Computed values

| formula | symmetry | method | result |
|---|---|---|---|
| intermetallic La8Ni2Ir | C2/m | DFT (r2SCAN) | worst-axis resistivity scaling figure of merit ρ0 × λ 35.0 ×10⁻¹⁶ Ω m²; current spin polarization -4 % |
| intermetallic Y11Ni4In9 | Cmmm | DFT (r2SCAN) | worst-axis resistivity scaling figure of merit ρ0 × λ 64.6 ×10⁻¹⁶ Ω m² |
| intermetallic Y4RhPd2 | R-3m | DFT (r2SCAN) | worst-axis resistivity scaling figure of merit ρ0 × λ 19.6 ×10⁻¹⁶ Ω m² |
| Ti2PtAgAl2 | P-6m2 | DFT (r2SCAN) | worst-axis resistivity scaling figure of merit ρ0 × λ 22.7 ×10⁻¹⁶ Ω m²; current spin polarization -42 % |
| NaSn2Sb2 | R-3m | r2SCAN+rVV10 | worst-axis resistivity scaling figure of merit ρ0 × λ 34.3 ×10⁻¹⁶ Ω m² |
| intermetallic Mg2Au2Zn | P4/mbm | DFT (r2SCAN) | worst-axis resistivity scaling figure of merit ρ0 × λ 10.7 ×10⁻¹⁶ Ω m² |
| intermetallic Mg4Rh2Ag | R-3m | DFT (r2SCAN) | worst-axis resistivity scaling figure of merit ρ0 × λ 18.0 ×10⁻¹⁶ Ω m² |
| intermetallic BaAg2In6 | P4/mmm | DFT (r2SCAN) | worst-axis resistivity scaling figure of merit ρ0 × λ 33.1 ×10⁻¹⁶ Ω m² |
| YMg3Ir | P21/m | DFT (r2SCAN) | worst-axis resistivity scaling figure of merit ρ0 × λ 20.5 ×10⁻¹⁶ Ω m² |
| intermetallic Pt5CuAg2 | I4/mmm | DFT (r2SCAN) | worst-axis resistivity scaling figure of merit ρ0 × λ 30.5 ×10⁻¹⁶ Ω m² |
| AgGeTe4 | P21/m | r2SCAN+rVV10 | worst-axis resistivity scaling figure of merit ρ0 × λ 76.9 ×10⁻¹⁶ Ω m² |
| niobium platinum germanide Nb9Pt4Ge | I4/mcm | DFT (r2SCAN) | worst-axis resistivity scaling figure of merit ρ0 × λ 25.7 ×10⁻¹⁶ Ω m² |